Computed values

Compound & Symmetry & Theory & Remark & ΔH$_{mix}$ relative to Ge$_{2}$BiSb$_{3}$Te$_{8}$ (Cm) and Ge$_{2}$BiSb$_{3}$Se$_{8}$ (Cm) [meV per atom] \\
\hline
Ge2BiSb3Te2Se6 & Cm & PET-OMat-S (machine-learned potential) & doubtful: the cell and its end members may not have kept one structure & 5.370 \\
Ge$_{2}$BiSb$_{3}$Te$_{5}$Se$_{3}$ & Cm & HSE06 & doubtful: it includes the strain energy of another functional's geometry & 14.94 \\